crystal & symmetry & functional & result \\
\hline
RbAgSe & P4/nmm & DFT (r2SCAN) & theoretical density 5.33 g/cm3; cohesion energy 2.83 eV per atom \\
LiBiPt2O4 & P4/nmm & DFT (r2SCAN) & theoretical density 10.70 g/cm3; decomposition energy (negative if stable) -27 meV atom⁻¹; cohesion energy 4.46 eV per atom \\